Calculated properties

When a Zn atom (bonded to 3 O; 2.93 Å from the defect) at interstitial H (charge +1; as a hydroxyl; nearest metals Ga at 2.3 Å, Ga at 2.5 Å, Ga at 2.5 Å, Ga at 2.7 Å and Zn at 2.8 Å) in amorphous gallium-zinc oxide (2:1 Ga:Zn) is calculated with r2SCAN (remark: such values missed their lab check; a learned potential made the glass; includes a lasting rearrangement of the glass; the sign means little, as η is near 1), the quadrupole coupling C_Q of ⁶⁷Zn is 42.6 MHz and the field-gradient asymmetry η is 0.90.
When a Zn atom (bonded to 4 O; 2.53 Å from the defect) at interstitial H (charge +1; as a hydroxyl; nearest metals In at 2.4 Å, Zn at 2.4 Å, Zn at 2.5 Å, Zn at 2.6 Å and Zn at 2.7 Å) in amorphous In-Ga-Zn oxide (In:Ga:Zn = 2:1:3) is calculated with LAK on r²SCAN geometries (remark: such values missed their lab check; a learned potential made the glass), the quadrupole coupling C_Q of ⁶⁷Zn is -10.9 MHz.
We ran r2SCAN on a Zn atom (bonded to 4 O; 2.31 Å from the defect) at interstitial H (charge -1; as a hydroxyl; nearest metals Zn at 2.2 Å, Zn at 2.3 Å, Zn at 2.3 Å, Zn at 2.4 Å and Zn at 2.5 Å) in amorphous gallium-zinc oxide (1:5 Ga:Zn) (remark: such values missed their lab check; a learned potential made the glass; it may ionize in a larger cell; metals trap two of the electrons, and in HSE06 such forms are almost never as stable as charge +1) and found that its quadrupole coupling C_Q of ⁶⁷Zn is -20.5 MHz and its field-gradient asymmetry η is 0.51.
When a Zn atom (bonded to 4 O; 3.94 Å from the defect) at an O vacancy holding one H (charge -1; as H on metal; the missing O was bonded to 2 In and 2 Zn; nearest metals Zn at 1.8 Å, Zn at 2.0 Å, In at 2.3 Å, In at 2.7 Å and Zn at 3.4 Å) in amorphous indium-zinc oxide (1:5 In:Zn) is calculated with HSE06 on r²SCAN geometries (remark: such values missed their lab check; a learned potential made the glass; it may ionize in a larger cell; metals trap two of the electrons, and in HSE06 such forms are almost never as stable as charge +1), the quadrupole coupling C_Q of ⁶⁷Zn is -15.7 MHz.
We ran HSE06 on r²SCAN geometries on a Zn atom (with a share of the trapped electrons; neighbours O at 1.96, 2.07 and 2.07 Å; nearest metal Zn at 2.75 Å; 1.81 Å from the defect) at an O vacancy with one H 3.3 Å away (charge -1; as H on metal; the missing O was bonded to 2 In and 2 Zn; the metals nearest to the vacant site are In at 1.6 Å, Zn at 1.8 Å, Zn at 2.0 Å, Zn at 2.3 Å and Zn at 3.6 Å) in amorphous In-Ga-Zn oxide (In:Ga:Zn = 5:1:6) (remark: such values missed their lab check; a learned potential made the glass; it may ionize in a larger cell; metals trap two of the electrons, and in HSE06 such forms are almost never as stable as charge +1) and found that its quadrupole coupling C_Q of ⁶⁷Zn is -16.2 MHz and its field-gradient asymmetry η is 0.56.
When a Zn atom (bonded to 5 O; to 4 O without the defect; 2.52 Å from the defect) at interstitial H (charge -1; as a hydroxyl; nearest metals Zn at 2.5 Å, Zn at 2.6 Å, Zn at 2.7 Å, Zn at 2.7 Å and Zn at 2.8 Å) in amorphous indium-zinc oxide (1:3 In:Zn) is calculated with HSE06 on r²SCAN geometries (remark: such values missed their lab check; a learned potential made the glass; it may ionize in a larger cell; metals trap two of the electrons, and in HSE06 such forms are almost never as stable as charge +1; includes a lasting rearrangement of the glass), the quadrupole coupling C_Q of ⁶⁷Zn is 25.8 MHz.
We ran LAK on r²SCAN geometries on a Zn atom (bonded to 4 O; 3.24 Å from the defect) at an O vacancy (charge +2; the missing O was bonded to 1 In, 1 Ga and 2 Zn; nearest metals Zn at 2.1 Å, Zn at 2.3 Å, Ga at 2.3 Å, In at 2.6 Å and Ga at 2.9 Å) in In-Ga-Zn oxide (amorphous, 1:1:4 metal atomic ratio) (remark: such values missed their lab check; a learned potential made the glass) and found that its quadrupole coupling C_Q of ⁶⁷Zn is -10.8 MHz.
We ran LAK on r²SCAN geometries on a Zn atom (bonded to 5 O; to 4 O without the defect; 2.47 Å from the defect) at an O vacancy (charge +2; the missing O was bonded to 1 Ga and 2 Zn; nearest metals Zn at 2.5 Å, Zn at 2.5 Å, Ga at 2.8 Å, Ga at 3.1 Å and Ga at 3.4 Å) in amorphous gallium-zinc oxide (1:1 Ga:Zn) (remark: such values missed their lab check; a learned potential made the glass; includes a lasting rearrangement of the glass) and found that its quadrupole coupling C_Q of ⁶⁷Zn is 34.7 MHz.